First-principles data

Rb3CaV2O8 (C2/m, No. 12) was studied in HSE06, where its computed smallest direct band-gap energy Eg,dir equals 2.30 eV.
CaRhGa3 (I4mm, No. 107) was studied in r2SCAN, where its 4d orbital population per Rh atom (occupied states) equals 8.5, its occupied Rh 4d band center relative to the Fermi level equals -2.49 eV, its 4s orbital population per Ga atom (occupied states) equals 1.2, its occupied Ga 4s band center relative to the Fermi level equals -6.41 eV, its 4p orbital population per Ga atom (occupied states) equals 2.2 and its occupied Ga 4p band center relative to the Fermi level equals -3.16 eV.